Simulation summary

GGA-PBEsol predicts that NiLaSb2 (#129) (+1% equibiaxial strain in (110), other strain components zero) has a density of states N(E) averaged over approximately EF ± 0.2 eV of 0.672 states/eV per atom, a strain energy per atom of 2.448 meV/atom and an avg. in-plane stress (+ = tension) of 1.618 GPa. r²SCAN+D3(BJ)-ATM predicts that Y3As2Bi (#164) ((0001) in-plane biaxial strain of -1.6%) has a density of states N(E) averaged over approximately EF ± 0.2 eV of 0.187 states/eV per atom, a strain energy per atom of 5.664 meV/atom and an avg. in-plane stress (+ = tension) of -2.082 GPa.